First-principles data

We ran DFT (PBEsol) on the open step along [11-2] on the (111) surface of NiSi2 (fluorite structure, unreconstructed, terrace ending in a whole Si-Ni-Si layer, one layer high, from the vicinal (597) surface with terraces 13.3 Å wide, second lowest-energy edge termination in PBEsol at midway chemical potentials, whose least coordinated atom is Si with 5 neighbours, with 1 more Si atom per period than the crystal and its terraces would have, for the Si atom with 7 neighbours within 2.80 Å) and found that its outward displacement from the bulk site (normal to the vicinal surface) is 0.02 Å and its mean change in its bond lengths from the bulk is -0.6 %. When the (101̄0) surface plane of cadmium selenide (CdSe) in No. 186 (wurtzite structure, 18.8 Å slab, relaxed in the 1×1 cell, cut between atomic planes 2.50 Å apart, with Cd and Se outermost on both sides, for the outermost Se atom) is calculated with DFT (r2SCAN), the outward displacement from the bulk site is 0.21 Å, the lateral displacement from the bulk site is 0.18 Å, the Bader charge is -0.72 e and the shortest Se-Cd distance is 2.529 Å. When the [01̄1] step (for a miscut toward (100)) on the (211) surface of tungsten (W) in No. 229 (unreconstructed, one layer high, from the vicinal (311) surface with terraces 7.3 Å wide, for the W atom with 7 neighbours within 3.28 Å) is calculated with DFT (PBEsol), the outward displacement from the bulk site (normal to the vicinal surface) is -0.21 Å, the mean change in its bond lengths from the bulk is -3.4 % and the centre of its occupied d states (relative to the Fermi level) is -2.10 eV. We ran DFT (r2SCAN) on the (101̄0) surface plane of tantalum mononitride (TaN) in No. 189 (ε-phase structure, 18.0 Å slab, relaxed in the 1×1 cell, cut between atomic planes 1.50 Å apart, with Ta and N outermost on one side and Ta on the other, on the side cut with Ta and N outermost, for the Ta atom 1.46 Å below the outermost atom) (remark: r2SCAN probably overstates the clean faces' magnetism; may depend on the slab's thickness) and found that its outward displacement from the bulk site is 0.04 Å, its lateral displacement from the bulk site is 0.02 Å, its Bader charge is 2.05 e, its shortest Ta-N distance is 2.07 Å and its atomic magnetic moment is 0.02 μB. We ran DFT (r2SCAN) on the (001) surface of TaP in I41md (NbAs-type structure, 17.1 Å slab, relaxed in the 1×1 cell, cut between atomic planes 1.90 Å apart, with Ta outermost on one side and P on the other, on the side cut with Ta outermost, for the Ta atom 0.92 Å below the outermost atom) (remark: r2SCAN probably overstates the clean faces' magnetism; the clean faces are a reconstruction, which may need heat to form) and found that its outward displacement from the bulk site is -1.12 Å, its lateral displacement from the bulk site is 1.66 Å, its Bader charge is 1.15 e and its shortest Ta-P distance is 2.524 Å. We ran DFT (r2SCAN) on the (110) surface plane of cobalt monosilicide (CoSi) in No. 198 (B20 structure, 15.5 Å slab, relaxed in the 1×1 cell, cut between atomic planes 0.39 Å apart, with Si outermost on both sides, for the outermost Si atom) (remark: r2SCAN probably overstates the clean faces' magnetism) and found that its outward displacement from the bulk site is -0.03 Å, its lateral displacement from the bulk site is 0.17 Å, its Bader charge is 0.28 e, its shortest Si-Co distance is 2.299 Å and its atomic magnetic moment is 0.02 μB. We ran DFT (r2SCAN) on the (101̄1) surface plane of aluminum nitride (AlN) in No. 186 (wurtzite structure, 18.9 Å slab, relaxed in the 1×1 cell, cut between atomic planes 0.39 Å apart, with Al outermost on both sides, on one of the slab's two faces, for the Al atom 2.08 Å below the outermost atom) (remark: may depend on the slab's thickness) and found that its outward displacement from the bulk site is 0.00 Å, its lateral displacement from the bulk site is 0.02 Å, its Bader charge is 2.41 e, its shortest Al-N distance is 1.877 Å and its atomic magnetic moment is 0.00 μB. When the (100) RuTi surface in No. 221 (15.3 Å slab, relaxed in the 1×1 cell, cut between atomic planes 1.53 Å apart, with Ti outermost on one side and Ru on the other, on the side cut with Ti outermost, for the outermost Ti atom) is calculated with DFT (r2SCAN) (remark: r2SCAN probably overstates the clean faces' magnetism), the outward displacement from the bulk site is -0.05 Å, the lateral displacement from the bulk site is 0.00 Å, the Bader charge is 1.00 e, the shortest Ti-Ru distance is 2.591 Å and the atomic magnetic moment is 0.63 μB. We ran DFT (r2SCAN) on the (10-10) surface of LiNbO3 in R3c (LiNbO3-type structure, 13.3 Å slab, relaxed in the 1×1 cell, cut between atomic planes 1.13 Å apart, with O outermost on both sides, on one of the slab's two faces, for the O atom 0.99 Å below the outermost atom) (remark: a lower magnetic state may have been missed; a lower structure may be missing; may depend on the slab's thickness) and found that its outward displacement from the bulk site is 0.16 Å, its lateral displacement from the bulk site is 0.17 Å, its Bader charge is -1.20 e and its shortest O-Nb distance is 1.864 Å. When the [12̄10] step (for a miscut toward (101̄0)) on the (101̄1) surface of cobalt (Co) in No. 194 (unreconstructed, terrace ending in a close pair of planes, one layer high, from the vicinal (40-43) surface with terraces 17.0 Å wide, second lowest-energy edge termination in PBEsol, whose least coordinated atom is Co with 6 neighbours, mean over the Co atoms with 8 neighbours within 2.92 Å) is calculated with DFT (PBEsol), the outward displacement from the bulk site (normal to the vicinal surface) is -0.05 Å, the mean change in its bond lengths from the bulk is -0.7 %, the centre of its occupied d states (relative to the Fermi level) is -2.01 eV and the atomic magnetic moment is 1.78 μB. We ran DFT (PBEsol) on the surface step with line direction [11̄2] on the (110) plane of iridium (Ir) in No. 225 (unreconstructed, one layer high, from the vicinal (13 11 -1) surface with terraces 13.3 Å wide, for the Ir atom with 8 neighbours within 3.25 Å) and found that its outward displacement from the bulk site (normal to the vicinal surface) is -0.09 Å, its mean change in its bond lengths from the bulk is -1.7 % and its centre of its occupied d states (relative to the Fermi level) is -3.12 eV.